We ran r2SCAN ΔSCF on r2SCAN+rVV10 geometries on a C atom (in a molecule with no bond to the surface; bonded to 3 H and Si; one of 3 alike) of intact adsorbed SiMe3(OEt) on (101) surface of α-cristobalite SiO2 with a single-silanol density of 4.9 nm⁻² (coverage 0.61 per nm²) (remark: its lab check passed, but had no case like this) and found that its core-level C 1s binding energy (from the vacuum level of the adsorbate-free surface, calibrated to one measured line) is 289.69 eV.